crystal	space group	case	functional	remark	core-level Ga 2p binding-energy shift (relative to the perfect crystal) [eV]	initial-state part of the Ga 2p shift (relative to the perfect crystal) [eV]	final-state (screening) part of the Ga 2p shift (relative to the perfect crystal) [eV]
IGZO (InGaZnO4)	P2/m	V_O, Ga and Zn ordered in rows, charge 0, on the O site with 2 Ga at 1.88 to 2.15 Å and 2 Zn at 1.97 Å, atom: Ga with 4 O at 1.95 to 2.19 Å, 1.6 Å from the defect	r2SCAN ΔSCF	such values missed their lab check, which had only other elements	-0.42	0.15	-0.57